{"compound": "tetragonal rutile SnO2", "system": "Sn-site Al complexed with O-site N, charge -1, spin 1/2, about C2v symmetry, nucleus: Sn with 6 O at 2.04 to 2.07 Å, 4.78 Å from the atom with the most spin", "method": "DD-PBE0 on HSE06 geometries", "remark": "the isotropic part lacks core polarization", "Fermi contact term of the ¹¹⁹Sn hyperfine interaction [MHz]": 31.3, "anisotropic ¹¹⁹Sn hyperfine coupling constant b (A∥ = a + 2b) [MHz]": 0.79}
{"compound": "amorphous In-Ga-O with In:Ga = 1:2", "system": "O atom (bonded to 3 In and 1 Ga; 3.47 Å from the defect) at interstitial H (charge +1; as a hydroxyl; nearest metals Ga at 2.3 Å, In at 2.7 Å, Ga at 3.1 Å, In at 3.3 Å and Ga at 3.3 Å)", "method": "r2SCAN", "remark": "such values missed their lab check; a learned potential made the glass", "¹⁷O quadrupolar coupling constant C_Q [MHz]": 3.21, "electric-field-gradient (EFG) asymmetry η": 0.86}
{"compound": "Pd adatom on Mo(211)", "method": "transition-state theory on RPBE with r2SCAN+rVV10's prefactor", "remark": "the same calculation in r2SCAN+rVV10 missed its lab check on barriers", "jump rate per path in the next-easiest direction after the easiest at 25 °C [s⁻¹]": 7.8e-06, "jump rate per path in the next-easiest direction after the easiest at 100 °C [s⁻¹]": 0.023, "jump rate per path in the next-easiest direction after the easiest at 250 °C [s⁻¹]": 210, "jump rate per path in the next-easiest direction after the easiest at 400 °C [s⁻¹]": 34000}
{"compound": "gas-phase reaction RuO(OH)F3 + H2O → RuO(OH)2F2 + HF", "method": "PBE0-D3(BJ)//ωB97X-D3(BJ)", "remark": "the same calculation in ωB97M-V missed its lab check on activation energies", "H(TS) − H(separated reactants) at 298 K on the singlet (S = 0) surface [kJ mol⁻¹]": 5.8}
{"compound": "BAs", "space_group": "F-43m", "system": "uniaxial tension along [111] superimposed on a constant hydrostatic pressure of 8 GPa, other stress components relaxed, stress and strain relative to the hydrostatic state", "method": "r2SCAN", "minimum B–As distance at maximum stress among atoms that are neighbors in the unstrained crystal [angstrom]": 2.05, "length of the longest original B–As bond at the stress maximum [angstrom]": 2.43}
{"compound": "ordered Mg0.75Cd0.25Te", "space_group": "P-43m", "system": "Cd-site Ag, alloy with ordered site occupancies", "method": "r2SCAN+rVV10 with HSE06 band edges + a polaron self-interaction correction", "remark": "spin-orbit coupling matters here, and is left out; less sure for a partly filled d or f shell; may be too deep; the host's gap may be too narrow; this method missed its lab check", "acceptor ionization energy (0/−1) [eV]": 0.87, "E_CBM - E(0/−1) [eV]": 1.88}
{"compound": "ordered Hf0.5Zr0.5O2", "space_group": "Pc", "system": "Hf-site Al complexed with Hf-site Ga, polar orthorhombic phase, Hf and Zr in alternate (001) planes, charge -1, spin 1/2, about C1 symmetry, nucleus: Al with 6 O at 1.85 to 2.04 Å, part of the defect, 1.85 Å from the atom with the most spin", "method": "HSE06", "remark": "this charge is never the stable one; the isotropic part lacks core polarization", "smallest-magnitude principal value of the ²⁷Al hyperfine tensor [MHz]": -28.4, "intermediate-magnitude principal component of A(²⁷Al) [MHz]": -32.3, "²⁷Al principal hyperfine constant A_ii (largest in magnitude) [MHz]": -32.4}
{"compound": "SiO2(101) (α-cristobalite, 4.9 single silanols/nm²)", "system": "band of the Hf-O stretch of OH bonded to Hf (mixed with the motion of the slab's own bonds; one mode per cell) at the reacting site after the step O-HfBr3* + H2O → O-HfBr2(OH)* + HBr (earlier: HfBr4 binds at O-H and loses Br as HBr), computational cell 1.6 nm² in area", "method": "PBEsol", "remark": "not checked against measurements; the product may have lower forms; less sure, as it couples to atoms that were held; rough, from few k-points", "infrared intensity per cell, sum of the two in-plane polarizations [km/mol]": 15}
{"compound": "WC", "space_group": "P-6m2", "system": "vanadium diffusing by the vacancy mechanism, on the W sublattice, in a pair with one W vacancy", "method": "PBEsol on r2SCAN geometries", "remark": "not checked against measurements", "vacancy–solute binding energy, positive for attraction [eV]": 0.13}
{"compound": "Si(100)-(2×1), with one H on each dimer atom", "system": "etch step (*Si)2(*SiH)Si• + NF3(g) → (*Si)2(*SiH)SiF + NF2(g) (the dangling bond taking F from NF3), 1.18 nm² cell", "method": "RPBE//r2SCAN+rVV10", "remark": "r2SCAN+rVV10 missed its lab check on barriers; semilocal DFT tends to lower or remove radicals' barriers", "reaction barrier measured from the adsorbed initial state [eV]": 0.02, "transition-state energy relative to the separated reactants [eV]": 0.16, "reverse activation energy relative to the adsorbed products [eV]": 3.01, "max(E_later − E_earlier) over all pairs of states on the reaction pathway, desorption included [eV]": 0.16}
{"compound": "Ir", "space_group": "Fm-3m", "system": "solute Co on the (111) surface, unreconstructed, with the B step (close-packed, with a triangular microfacet), on the vicinal (332) surface with terraces 12.5 Å wide, one Co per 8.1 Å of step, with Co as an adatom on the terrace, in an hcp hollow", "method": "r2SCAN+rVV10 on rescaled PBEsol geometries", "magnetic moment on the Co atom [μ_B]": 2.2}
{"compound": "bare Rh(111)", "system": "band of the umbrella of CH3 bonded to two Rh (one mode per cell) at the reacting site after the step OMe* → O* + CH3* (earlier: OMe is adsorbed alone), 1.0 nm² cell", "method": "r2SCAN+rVV10", "remark": "not checked against measurements; the product may have lower forms", "I_IR per cell (E ⊥ surface) [km/mol]": 3.2}